Task: estimate the HSE06 hybrid DFT result for monoclinic (P21/c) Hf0.5Zr0.5O2 with Si on 3.12% of the cation sites and uncompensated vacancies on 3.12% of the O sites (stress-free, one quasi-random Zr16Hf15SiO62 cell) (remark: not checked against measurements).
Answer: calculated bandgap (counting any defect levels) 1.5 eV

Task: estimate the HSE06 hybrid DFT result for Er-substituted m-phase ZrO₂ (P21/c) with an Er cation fraction of 12.5% and a compensating O-vacancy fraction of 3.12% (zero stress, one Zr₂₈Er₄O₆₂ special quasirandom structure (SQS)) (remark: not checked against measurements; 4f levels left out).
Answer: calculated bandgap (counting any defect levels) 5.1 eV

Task: estimate the r2SCAN meta-GGA result for polar orthorhombic (Pca21) Hf0.5Zr0.5O2 with Y on 3.12% of the cation sites and H on 1.56% of the anion sites (stress-free, one quasi-random Zr16Hf15YO63H cell) (remark: not checked against measurements).
Answer: calculated bandgap (counting any defect levels) 4.5 eV

Task: estimate the HSE06 on r²SCAN+rVV10 geometries result for rutile TiO₂ with 1 Ti replaced by La and 1 by P in a supercell of 8 formula units (lowest-energy configuration found, zero stress, space group P1) (remark: not checked against measurements; the rutile cell is partly reconstructed).
Answer: calculated bandgap 4.4 eV

Task: estimate the DD-PBE0 on r²SCAN+rVV10 geometries result for the perovskite polymorph of GdScO₃ (epitaxial (001) film, -3% in-plane biaxial strain, P21/m symmetry) (remark: not checked against measurements; 4f levels left out).
Answer: calculated bandgap 6.4 eV

Q: What does DFT-LDA give for t-ZrO₂:Gd (P42/nmc) with 12.5% Gd on the cation sublattice and 3.12% charge-compensating V_O on the O sublattice (zero stress, one Zr₂₈Gd₄O₆₂ special quasirandom structure (SQS)) (remark: not checked against measurements; 4f levels left out)?
A: The calculated bandgap (counting any defect levels) is 3.9 eV.

Q: What does HSE06 hybrid DFT give for Be/Si co-substituted wurtzite GaN with cation-site fractions of 25% Be and 25% Si (zero stress, one Ga₂₄Be₁₂Si₁₂N₄₈ special quasirandom structure (SQS)) (remark: this method missed its lab check)?
A: The calculated bandgap (counting any defect levels) is 4.1 eV.

Q: What does DFT-LDA give for t-phase HfO₂ (space group P42/nmc) with 18.8 cation% Ce (zero stress, one Hf₂₆Ce₆O₆₄ special quasirandom structure (SQS)) (remark: not checked against measurements; the tetragonal cell is distorted, and is tetragonal only on average)?
A: The calculated bandgap (counting any defect levels) is 2.0 eV.

Task: estimate the r2SCAN meta-GGA result for t-HfO₂:Al (P42/nmc) with 6.25% Al on the cation sublattice and 1.56% charge-compensating V_O on the O sublattice (lattice-matched to the polar phase's (111) plane under +1% biaxial strain, own minimum-energy orientation, cation disorder from a single Hf₃₀Al₂O₆₃ SQS) (remark: not checked against measurements; the tetragonal cell is distorted, and is tetragonal only on average).
Answer: calculated bandgap (counting any defect levels) 4.8 eV

Task: estimate the GGA-PBEsol result for Ga₀.₇₅Sc₀.₂₅N in the NaCl (B1) structure containing 2.08% yttrium on the metal sites (zero stress, one Ga₃₅Sc₁₂YN₄₈ special quasirandom structure (SQS)) (remark: the same calculation in HSE06 missed its lab check).
Answer: calculated bandgap (counting any defect levels) 1.4 eV

Task: estimate the HSE06 on r²SCAN+rVV10 geometries result for aluminum-doped Hf₀.₅Zr₀.₅O₂ in the polar Pca2_1 phase, Al on 6.25% of cation sites with compensating V_O on 1.56% of O sites (lattice-matched to the polar phase's (001) plane under -2% biaxial strain, own minimum-energy orientation, cation disorder from a single Hf₁₅Zr₁₅Al₂O₆₃ SQS) (remark: not checked against measurements).
Answer: calculated bandgap (counting any defect levels) 5.2 eV

Q: What does HSE06 on r²SCAN+rVV10 geometries give for monoclinic (P21/c) Hf₀.₅Zr₀.₅O₂ where Ta occupies 6.25% of the cation sites and N occupies 3.12% of the anion sites (zero stress, one Hf₁₅Zr₁₅Ta₂O₆₂N₂ special quasirandom structure (SQS)) (remark: not checked against measurements)?
A: The calculated bandgap (counting any defect levels) is 4.8 eV.

Q: What does GGA-PBEsol give for perovskite SrTiO3 with 1 Zr for Ti in 4 formula units ((001) film at +1% biaxial strain, space group P1) (remark: not checked against measurements; for one orientation of the dopants)?
A: The calculated bandgap is 2.6 eV.

Task: estimate the GGA-PBEsol result for monoclinic ZrO₂, space group P21/c, with Si substituted on 6.25% of the cation sublattice (lattice-matched to the polar phase's (111) plane under -2% biaxial strain, own minimum-energy orientation, cation disorder from a single Zr₃₀Si₂O₆₄ SQS) (remark: not checked against measurements; the monoclinic phase is strongly distorted).
Answer: calculated bandgap (counting any defect levels) 4.1 eV

Task: estimate the HSE06 on r²SCAN+rVV10 geometries result for TiO₂ (anatase, 8 f.u.) with Ti partially replaced by 2 Sc and 2 Sb (lowest-energy configuration found, zero stress, space group P2221) (remark: not checked against measurements).
Answer: calculated bandgap 4.9 eV

Q: What does HSE06 on r²SCAN+rVV10 geometries give for HfO₂, polar orthorhombic phase (Pca21) (epitaxially strained to the (101) plane of the polar phase at -1% biaxial strain, in its own lowest-energy orientation) (remark: not checked against measurements)?
A: The calculated bandgap is 6.2 eV.

Task: estimate the HSE06 on r²SCAN+rVV10 geometries result for wurtzite ZnO doped with 50% Mg on the cation sites, with the dopants aligned in continuous columns along the c axis (mechanically free, Zn₂₄Mg₂₄O₄₈ cell, lowest of the unconstrained pathways found for reversing the polarization of 48 formula units).
Answer: calculated bandgap (at the transition state) 3.7 eV

Q: What does HSE06 on r²SCAN+rVV10 geometries give for the antipolar Pbca polymorph of ZrO₂ co-substituted with gadolinium (6.25% of metal sites) and scandium (6.25% of metal sites) and compensated by oxygen vacancies (3.12% of oxygen sites) (zero stress, one Zr₂₈Gd₂Sc₂O₆₂ special quasirandom structure (SQS)) (remark: not checked against measurements; 4f levels left out)?
A: The calculated bandgap (counting any defect levels) is 5.1 eV.

Task: estimate the GGA-PBEsol result for ZrO₂:(Ga,F) in the polar Pca2₁ phase, 12.5% cation-site Ga and 6.25% anion-site F (zero stress, one Zr₂₈Ga₄O₆₀F₄ special quasirandom structure (SQS)) (remark: not checked against measurements).
Answer: calculated bandgap (counting any defect levels) 3.9 eV

Task: estimate the HSE06 on r²SCAN+rVV10 geometries result for Ti-site co-substituted α-PbO₂-type TiO₂ (1 Al + 1 P, 16-f.u. cell) (lowest-energy configuration found, zero stress, space group P1) (remark: not checked against measurements; the α-PbO2-type cell's phonons weren't tested).
Answer: calculated bandgap 4.1 eV

Q: What does HSE06 on r²SCAN+rVV10 geometries give for 4H-LaErO₃ (fully relaxed, space group P1) (remark: not checked against measurements; the 4H hexagonal cell is probably only metastable; the 4H hexagonal cell is partly reconstructed; the 4H hexagonal cell's phonons weren't tested; 4f levels left out)?
A: The calculated bandgap is 4.9 eV.

Task: estimate the HSE06 on r²SCAN+rVV10 geometries result for perovskite SrSnO3 ((001) film at -1% biaxial strain, space group P21/m) (remark: not checked against measurements).
Answer: calculated bandgap 3.8 eV

Q: What does DD-PBE0 on r²SCAN+rVV10 geometries give for rutile TiO₂ with 1 Ti replaced by B and 1 by Ta in a supercell of 8 formula units (lowest-energy configuration found, zero stress, space group P1) (remark: not checked against measurements)?
A: The calculated bandgap is 3.6 eV.

Task: estimate the HSE06 on r²SCAN+rVV10 geometries result for polar o-HfO₂ co-doped on the cation sublattice with La (12.5%) and Nb (12.5%) (0 GPa, one Hf₂₄La₄Nb₄O₆₄ quasirandom supercell, lowest of the unconstrained ferroelectric switching paths found, 32 formula units).
Answer: calculated bandgap (at the transition state) 4.6 eV

Task: estimate the HSE06 on r²SCAN+rVV10 geometries result for antimony-doped ZrO₂ in the polar Pca2_1 phase, Sb on 6.25% of cation sites with compensating V_O on 1.56% of O sites (zero stress, one Zr₃₀Sb₂O₆₃ SQS supercell, coherent switching path through the t-phase).
Answer: calculated bandgap (at the transition state) 3.5 eV

Q: What does r²SCAN+rVV10 give for tetragonal (P42/nmc) HfO₂ co-doped with Gd on 12.5% and Si on 6.25% of the cation sites, with compensating vacancies on 3.12% of the O sites (zero stress, one Hf₂₆Gd₄Si₂O₆₂ special quasirandom structure (SQS)) (remark: not checked against measurements; the tetragonal cell is distorted, and is tetragonal only on average; 4f levels left out)?
A: The calculated bandgap (counting any defect levels) is 4.8 eV.

Task: estimate the DFT-LDA result for 3-layer GaSe with AbbA BccB CaaC stacking (stacking written from the bottom layer up, anion sites capitalized) (remark: not checked against measurements).
Answer: calculated bandgap 1.3 eV

Task: estimate the HSE06 hybrid DFT result for polar o-ZrO₂ co-doped on the cation sublattice with Sc (6.25%) and V (6.25%) (zero stress, one Zr₂₈Sc₂V₂O₆₄ special quasirandom structure (SQS)) (remark: not checked against measurements; the polar phase is strongly distorted).
Answer: calculated bandgap (counting any defect levels) 3.7 eV

Q: What does GGA-PBEsol give for dual cation-doped m-Hf₀.₅Zr₀.₅O₂ (P21/c) with Ga on 6.25% and Sc on 6.25% of cation sites and charge-compensating vacancies on 3.12% of O sites (zero stress, one Hf₁₄Zr₁₄Ga₂Sc₂O₆₂ special quasirandom structure (SQS)) (remark: not checked against measurements)?
A: The calculated bandgap (counting any defect levels) is 3.7 eV.

Task: estimate the HSE06 on r²SCAN+rVV10 geometries result for a stack of MoSe2, WSe2 and MoSe2 (bottom to top) in AbA CaC AbA stacking (sites lettered from the bottom, anions in capitals, strained to a common lattice) (remark: not checked against measurements).
Answer: calculated bandgap 1.6 eV

Q: What does HSE06 on r²SCAN+rVV10 geometries give for wurtzite AlN doped with 8.33% Lu on the cation sites ((0001) film, equibiaxial strain +1%, one SQS realization, cell contents Al₄₄Lu₄N₄₈) (remark: this method missed its lab check)?
A: The calculated bandgap (counting any defect levels) is 5.1 eV.

Task: estimate the HSE06 on r²SCAN+rVV10 geometries result for In-substituted AlN in the layered hexagonal phase, kept flat, with In at 33.3% cation-site occupancy (Al₃₂In₁₆N₄₈ SQS supercell, one configuration, coherent with wurtzite (0001) at -2% biaxial strain) (remark: this method missed its lab check).
Answer: calculated bandgap (counting any defect levels) 2.8 eV